First-principles data

TlFrBr2 (space group R-3m, #166) / PET-MAD-S 1.6 (machine-learned potential) / average volume per atom: 43.2 Å3/atom
Fe3V (space group Pm-3m, #221) / GW (G₀W₀@PBE) (remark: doubtful) / DOS within ~0.2 eV of EF: 1.308 states/eV per atom / DOS spin polarization near EF: -37.27 %